Within r²SCAN, a self-trapped hole in O3-RhNaO2 (space group #166) is found to have a polaron binding energy of 0.13 eV, an Et − Ev of 0.32 eV and a lattice distortion energy of 0.19 eV.